DFT results

Task: estimate the r2SCAN+rVV10 result for In<sub>5</sub>P<sub>3</sub>S<sub>3</sub> (Pm).
Answer: calculated largest E<sub>g</sub> near the Fermi energy 1.109 eV and calculated gap between the highest occupied and lowest unoccupied levels 1.109 eV

Task: estimate the HSE06 hybrid DFT result for a Se<sub>Te</sub> center (site 6 of 7) in Mo<sub>2</sub>W<sub>2</sub>STe<sub>7</sub> (P1) (sublattice concentration 1/14).
Answer: calculated largest E<sub>g</sub> near the Fermi energy 1.033 eV and calculated gap between the highest occupied and lowest unoccupied levels 1.033 eV

Q: What does HSE06 hybrid DFT give for a Ge<sub>Cu</sub> center in CuAu-type copper indium sulfide (sublattice concentration 1/8)?
A: The calculated largest E<sub>g</sub> near the Fermi energy is 1.124 eV and the calculated gap between the highest occupied and lowest unoccupied levels is 0.000 eV.
When undoped CuInS2 (I-42d) is measured, the band gap is 1.53 eV (bulk).

Task: estimate the HSE06 hybrid DFT result for ZrHf<sub>2</sub>SiC<sub>4</sub> (P3m1).
Answer: calculated largest E<sub>g</sub> near the Fermi energy 1.780 eV and calculated gap between the highest occupied and lowest unoccupied levels 1.780 eV